Computed values

## PtSi (platinum silicide) (Pnma, orthorhombic), Si on the Pt site (Si_Pt)
RPBE + defect scattering theory results
remark: not checked against measurements; the crystal distorts easily, so it may depend on the cell
isotropic average of the dilute-limit defect resistivity per at.%: 51.0 μΩ cm per at.%

## Ni-Al compound NiAl (Pm-3m, cubic), Sb on the Ni site (Sb_Ni)
LAK + defect scattering theory results
remark: not checked against measurements; may not be converged with the cell's size
dρ_0/dc (c → 0): 5.59 μΩ cm per at.%

## NiSi (nickel silicide) (Pnma, orthorhombic), off-center H_Ni
RPBE + defect scattering theory results
remark: not checked against measurements
isotropic average of the dilute-limit defect resistivity per at.%: 14.0 μΩ cm per at.%

## Cu-Al compound Cu2Al3 (P-3m1, trigonal), Cl interstitial (Cl_i)
RPBE + defect scattering theory results
remark: not checked against measurements; another form has nearly the same energy
isotropic average of the dilute-limit defect resistivity per at.%: 13.5 μΩ cm per at.%

## WSi2 (tungsten silicide) (I4/mmm, tetragonal), W self-interstitial (W_i)
PBEsol + defect scattering theory results
remark: not checked against measurements; only the initial slope, as a whole at.% may add far less; a host atom left its site as it relaxed
isotropic average of the dilute-limit defect resistivity per at.%: 141 μΩ cm per at.%

## TiSi2 (titanium silicide) (Fddd, orthorhombic), Mn on the Ti site (Mn_Ti), a shortest, b intermediate, c longest
r2SCAN + defect scattering theory results
remark: not checked against measurements; it's magnetic in only some functionals
isotropic average of the dilute-limit defect resistivity per at.%: 18.7 μΩ cm per at.%
specific residual resistivity along the a axis (dilute limit): 17.1 μΩ cm per at.%
dilute-limit defect resistivity per at.% for current along b: 18.5 μΩ cm per at.%
c-axis residual resistivity per atomic percent in the dilute limit: 20.5 μΩ cm per at.%

## Al-Hf compound Al3Hf (I4/mmm, tetragonal), Al vacancy (V_Al), Al(4d) site in the D0_22 phase
LAK + defect scattering theory results
remark: not checked against measurements
isotropic average of the dilute-limit defect resistivity per at.%: 19.3 μΩ cm per at.%

## CoSi2 (Fm-3m), interstitial Cu
r2SCAN + defect scattering theory results
remark: not checked against measurements
dρ_0/dc (c → 0): 7.66 μΩ cm per at.%

## Hf2Si (hafnium silicide) (I4/mcm, tetragonal), Si self-interstitial (Si_i)
RPBE + defect scattering theory results
remark: not checked against measurements; another form has nearly the same energy
isotropic average of the dilute-limit defect resistivity per at.%: 35.5 μΩ cm per at.%

## RuSi (ruthenium silicide) (Pm-3m, cubic), W on the Ru site (W_Ru)
r2SCAN + defect scattering theory results
remark: not checked against measurements; may not be converged with the cell's size
dρ_0/dc (c → 0): 5.22 μΩ cm per at.%

## LaSi2 (lanthanum silicide) (I41/amd, tetragonal), La vacancy (V_La)
RPBE + defect scattering theory results
remark: not checked against measurements
isotropic average of the dilute-limit defect resistivity per at.%: 11.9 μΩ cm per at.%

## Ni-Al compound Ni2Al3 (P-3m1, trigonal), W on the Ni site (W_Ni)
LAK + defect scattering theory results
remark: not checked against measurements
isotropic average of the dilute-limit defect resistivity per at.%: 63.2 μΩ cm per at.%